Bi3InTe6 (space group Cm); rVV10; a-axis length 7.713 Å; cell length b 4.490 Å; lattice constant c 20.53 Å